Computed values

Ni$_{2}$In$_{3}$ (space group P-3m1), at 3 GPa by LDA -> DOS near E$_{F}$ (about ±0.2 eV) 0.311 states/eV per atom
ordered Ta$_{0.5}$Nb$_{0.5}$W (space group F-43m), at 6 GPa by GGA-PBEsol -> lowest zone-center optical phonon frequency (negative if imaginary) 171.0 cm^-1
In$_{3}$SbBi$_{2}$ (space group P3m1) by GGA-PBE -> computed band gap E$_{g}$ 0.0 eV
BaPb$_{2}$Sn$_{3}$O$_{9}$ (space group P4/mmm) by MACE-MPA-0 (machine-learned potential) -> volume per atom 14 Å^3/atom
ordered W$_{0.75}$Mo$_{0.25}$Se$_{0.5}$Te$_{1.5}$ (space group Pm) by r²SCAN -> computed band gap E$_{g}$ 0.0 eV
Mn6PtNiN2 (space group P4/mmm), +2.4% biaxial strain in the (001) plane by PET-OMat-S (machine-learned potential) -> volume per atom 12 Å^3/atom
AgInSn (space group Cm), +2% biaxial strain in the (010) plane, other dimensions held by GGA-PBE (remark: doubtful) -> shortest center-to-vertex distance in the Ag coordination polyhedron 3.124 Å
Sn3SiC4 (space group P-43m), -0.8% biaxial strain in the (001) plane by LDA (remark: without LO-TO splitting) -> highest phonon wavenumber at q = 0 (without LO–TO splitting) 715 cm^-1
zinc-blende cadmium sulfide by MS2 -> computed lowest direct band-gap energy E$_{dir}$ 1.452 eV [measured: band gap 2.42 eV (sphalerite, 298 K)]
ordered MgGe$_{0.5}$Si$_{0.5}$O$_{3}$ (space group R3), R3 order with 12% unlike pairs by GGA-PBE -> volume per atom 10 Å^3/atom
LuScSi$_{2}$O$_{7}$ (space group C2) by HSE06 -> computed lowest direct band-gap energy E$_{dir}$ 6.605 eV
Pb3Si3N8 (space group Pm) by PET-OMat-S (machine-learned potential) -> lowest zone-center optical phonon frequency (negative if imaginary) -55.00 cm^-1